Within optB88-vdW, Sr$_3$In$_4$Ga$_2$(0 1 0) surface [C2/m] (9.7 Å thick film) (remark: doubtful: it includes the strain energy of another functional's geometry) is found to have a surface formation energy of 0.72 J/m².
The (010) surface of VMo3 [Immm] (6.5 Å film) was studied in N12 (remark: doubtful: it includes the strain energy of another functional's geometry), where its surface formation energy equals 3.23 J/m².
Within MACE-MPA-0 (machine-learned potential), Ag$_4$CuIn(11$\bar{2}$0) surface [P3m1] (8.8 Å thick film) is found to have a surface formation energy of 0.53 J/m².
YScN$_2$(1 1 0) surface [I4$_1$/amd] (16.6 Å thick film) was studied in AM05 (remark: doubtful: it includes the strain energy of another functional's geometry), where its surface formation energy equals 2.30 J/m².
The (001) surface of WCr [P4/nmm] (12.0 Å film) was studied in BLYP (remark: doubtful: it includes the strain energy of another functional's geometry), where its surface formation energy equals 3.05 J/m².
Within PBEsol+D3(BJ), RbLiBr$_2$(1 0 0) surface [P4/nmm] (10.0 Å thick film) (remark: doubtful: it includes the strain energy of another functional's geometry) is found to have a surface formation energy of 0.38 J/m².
Ni$_2$AuInSb(11$\bar{2}$0) surface [P3m1] (6.3 Å thick film) was studied in r2SCAN, where its surface formation energy equals 1.02 J/m².
The (100) surface of Fe7Co [I4/mmm] (5.9 Å film) was studied in HSE06 (remark: doubtful: it includes the strain energy of another functional's geometry), where its surface formation energy equals 2.22 J/m².
Within PBEsol, AlB2-type hafnium diboride(11$\bar{2}$0) surface [P6/mmm] (10.9 Å thick film) is found to have a surface formation energy of 4.03 J/m².
Within HISS, Fe$_2$Co$_3$Pd$_3$(11$\bar{2}$0) surface [P3m1] (5.3 Å thick film) (remark: doubtful: it includes the strain energy of another functional's geometry) is found to have a surface formation energy of 1.74 J/m².
Zn$_6$Se$_5$Te(10$\bar{1}$0) surface [P31m] (18.1 Å thick film) was studied in OFR2 (remark: doubtful: it includes the strain energy of another functional's geometry), where its surface formation energy equals 0.37 J/m².
Na$_2$Nb$_2$Se$_3$S(11$\bar{2}$0) surface [P3m1] (3.5 Å thick film) was studied in r2SCAN, where its surface formation energy equals 0.72 J/m².